Simulation summary

Zn at the (10-12)[1-210] symmetric tilt grain boundary in hcp Ru (substituting for Ru, 1.46 solute atoms per nm²) was studied in r²SCAN + Landauer transport (remark: this method missed its lab check on pure metals' clean boundaries; may not be converged), where its RA_doped − RA_clean equals 0.011 fΩ m², its RA product equals 0.555 fΩ m², its mean electron reflection probability equals 49.2 % and its G/A (Landauer) equals 0.8857 ×10¹⁵ S/m².